Computed values

| Compound | Symmetry | Functional | Remark | Result |
|---|---|---|---|---|
| PtCoFe | #44 | SevenNet-0 (machine-learned potential) | - | G$_{VRH}$ 46.59 GPa; Young's modulus (Voigt–Reuss–Hill average) 128.1 GPa; Poisson's ratio ν$_H$ in the Hill approximation 0.375; speed of sound (longitudinal, polycrystalline) 4.183 km s⁻¹; isotropic aggregate V$_S$ 1.871 km s⁻¹; Debye temperature from elastic constants 268.1 K |
| TaAu4 | I4/mmm | PET-MAD-S 1.6 (machine-learned potential) | - | G$_{VRH}$ 34.24 GPa; Young's modulus (Voigt–Reuss–Hill average) 94.67 GPa; second-order elastic constant C$_{11}$ 189.8 GPa; second-order elastic constant C$_{12}$ 114.3 GPa; second-order elastic constant C$_{13}$ 110.4 GPa; second-order elastic constant C$_{33}$ 163.1 GPa |
| SnInAu | #131 | PET-OMAD-S (machine-learned potential) | - | G$_{VRH}$ 7.70 GPa; Young's modulus (Voigt–Reuss–Hill average) 22.24 GPa; second-order elastic constant C$_{11}$ 78.36 GPa; second-order elastic constant C$_{12}$ 64.42 GPa; second-order elastic constant C$_{13}$ 57.02 GPa; second-order elastic constant C$_{33}$ 82.19 GPa |
| Ga$_2$Ru$_2$Sc | #127 | MACE-MPA-0 (machine-learned potential) | doubtful: the cell is unstable against strain in DFT | G$_{VRH}$ 66.80 GPa; Young's modulus (Voigt–Reuss–Hill average) 176.7 GPa; second-order elastic constant C$_{11}$ 213.9 GPa; second-order elastic constant C$_{12}$ 135.2 GPa; second-order elastic constant C$_{13}$ 122.9 GPa; second-order elastic constant C$_{33}$ 320.0 GPa |